HISS gives In3NPSb (#8) a DOS within ~0.4 eV of EF of 0.086 states/eV per atom.